1. B1 MgO, Li–N defect pair (Li_Mg–N_O), charge 0, spin 1, about C2v symmetry, nucleus: Mg with 5 O at 2.00 to 2.09 Å and 1 N at 2.25 Å, 2.25 Å from the atom with the most spin: r2SCAN on HSE06 geometries ²⁵Mg quadrupolar coupling constant C_Q 3.47 MHz, spin density integrated over the atom's Voronoi cell 0.023 electrons
2. BN (F-43m), Mg on B's site next to a vacancy of N, charge +1, spin 1/2, about C3v symmetry, nucleus: Mg with 3 N at 1.91 Å, part of the defect, 2.48 Å from the atom with the most spin: DD-PBE0 on HSE06 geometries ²⁵Mg quadrupolar coupling constant C_Q 4.74 MHz, spin density integrated over the atom's Voronoi cell 0.164 electrons
3. wurtzite GaN (P63mc, No. 186), Ca–Mg defect pair (Ca_Ga–Mg_Ga), charge -1, spin 1/2, about Cs symmetry, nucleus: Mg with 4 N at 2.01 to 2.09 Å, part of the defect, 2.09 Å from the atom with the most spin: PBEsol on HSE06 geometries ²⁵Mg quadrupolar coupling constant C_Q 8.88 MHz, spin density integrated over the atom's Voronoi cell 0.001 electrons
4. rutile TiO2, Mg–H defect pair (Mg_Ti–H_i), charge 0, spin 1/2, about C1 symmetry, nucleus: Mg with 6 O at 2.02 to 2.09 Å, part of the defect, 2.09 Å from the atom with the most spin: HSE06 hybrid DFT (remark: this charge is never the stable one) ²⁵Mg quadrupolar coupling constant C_Q 2.64 MHz, quadrupolar asymmetry parameter η_Q 0.59, spin density integrated over the atom's Voronoi cell -0.003 electrons, s-orbital spin population in the atom's PAW sphere -0.001 electrons, p contribution to the site's PAW-sphere spin magnetisation -0.001 electrons
5. monoclinic ZrO2, Mg–N defect pair (Mg_Zr–N_O), charge +2, spin 1/2, on the O site with 3 Zr at a mean 2.09 Å, about C1 symmetry, nucleus: Mg with 4 O at 1.94 to 2.03 Å and 1 N at 2.03 Å, part of the defect, 2.03 Å from the atom with the most spin: HSE06 hybrid DFT ²⁵Mg quadrupolar coupling constant C_Q 13.0 MHz, quadrupolar asymmetry parameter η_Q 0.61, spin density integrated over the atom's Voronoi cell 0.022 electrons, s-orbital spin population in the atom's PAW sphere 0.005 electrons, p contribution to the site's PAW-sphere spin magnetisation 0.006 electrons, atomic d spin population ρ_d (PAW sphere) 0.003 electrons
6. C (Fd-3m), Mg on C's site next to Sn on C's site, charge +1, spin 1/2, about Cs symmetry, nucleus: Mg with 9 C at 1.83 to 2.07 Å and 1 Sn at 2.26 Å, part of the defect, 3.71 Å from the atom with the most spin: PBEsol on HSE06 geometries ²⁵Mg quadrupolar coupling constant C_Q -8.19 MHz, spin density integrated over the atom's Voronoi cell 0.017 electrons
7. theta-Al2O3, substitutional Mg on the Al site, charge 0, spin 1/2, on the Al site with 6 O at a mean 1.93 Å, about C1 symmetry, nucleus: Mg with 6 O at 1.96 to 2.12 Å, part of the defect, 2.12 Å from the atom with the most spin: HSE06 hybrid DFT (remark: HSE06, which gave the structure, may spread the hole too far) ²⁵Mg quadrupolar coupling constant C_Q 7.79 MHz, quadrupolar asymmetry parameter η_Q 0.67, spin density integrated over the atom's Voronoi cell -0.004 electrons, s-orbital spin population in the atom's PAW sphere -0.001 electrons, p contribution to the site's PAW-sphere spin magnetisation -0.001 electrons, atomic d spin population ρ_d (PAW sphere) -0.001 electrons
8. monoclinic HfO2 (P21/c), Mg on Hf's site next to Zr on Hf's site, charge -1, spin 1/2, about C1 symmetry, nucleus: Mg with 6 O at 2.02 to 2.24 Å, part of the defect, 2.17 Å from the atom with the most spin: PBEsol on HSE06 geometries (remark: this charge is never the stable one) ²⁵Mg quadrupolar coupling constant C_Q 3.75 MHz, spin density integrated over the atom's Voronoi cell -0.003 electrons
9. bixbyite In2O3 (Ia-3), Mg on In's site next to Zr on In's site, charge +1, spin 1/2, on the In site with 6 O at a mean 2.18 Å and the In site with 6 O at a mean 2.19 Å, about C1 symmetry, nucleus: Mg with 6 O at 2.12 to 2.20 Å, part of the defect, 2.19 Å from the atom with the most spin: r2SCAN on HSE06 geometries ²⁵Mg quadrupolar coupling constant C_Q 5.58 MHz, spin density integrated over the atom's Voronoi cell -0.005 electrons
10. 4H-SiC, F–Mg defect pair (F_C–Mg_Si), 4H polytype, charge 0, spin 1/2, on the hexagonal site of C and the quasi-cubic site of Si, about C1 symmetry, nucleus: Mg with 1 F at 2.06 Å and 3 C at 2.06 to 2.07 Å, part of the defect, 3.26 Å from the atom with the most spin: r2SCAN on HSE06 geometries (remark: this charge is never the stable one) ²⁵Mg quadrupolar coupling constant C_Q 22.3 MHz, spin density integrated over the atom's Voronoi cell 0.026 electrons